First-principles data

formula & space group & case & functional & remark & result \\
\hline
orthorhombic LaCr$_{2}$C$_{2}$ & Fddd & - & r²SCAN & With all its spins parallel, the crystal lies 33 meV per spin above this order in r2SCAN, which is far more than in the model. So its spins don't follow the model, and none of these values can be relied on & Curie Weiss temperature 1010 K \\
tetragonal HgCoBr$_{4}$ & P$\bar{4}$2c & - & r2SCAN+U+rVV10 & - & field gradient Vzz (Hg) 1.00 ×10²¹ V/m²; field gradient's asymmetry (Hg) 0.00; quadrupole coupling size (Hg) 9.35 MHz; highest NQR line (Hg) 4.68 MHz \\
monoclinic Cu$_{2}$MnSnSe$_{2}$S$_{2}$ & C2 & - & r²SCAN & - & rms displacement at 298 K (Sn, a) 0.098 Å; rms displacement at 298 K (Sn, b) 0.101 Å; rms displacement at 298 K (Sn, c) 0.101 Å; rms displacement at 298 K (Se, a) 0.106 Å; rms displacement at 298 K (Se, b) 0.107 Å; rms displacement at 298 K (Se, c) 0.106 Å \\
triclinic CsZnBP$_{2}$O$_{8}$ & P$\bar{1}$ & at 300 K & r²SCAN & - & lattice thermal conductivity (a) 1.6 W/(m K); lattice thermal conductivity (b) 1.1 W/(m K) \\